DFT results

| formula | space group | functional | bulk modulus [GPa] |
|---|---|---|---|
| Pd4CuAl | #12 | DFT-r2SCAN | 174 |
| La2IrZn3Ga4 | #115 | DFT-r2SCAN | 90 |
| Ba2Se3 | C2/m | r2SCAN+rVV10 | 38 |
| AuGeTe | #29 | DFT-r2SCAN | 76 |
| Mg2CdTe3 | #9 | r2SCAN+rVV10 | 40 |
| Y2MgMnC | #123 | DFT-r2SCAN | 76 |
| AgGa5Te8 | P-42m | r2SCAN+rVV10 | 36 |
| BaLaAg2 | #123 | DFT-r2SCAN | 36 |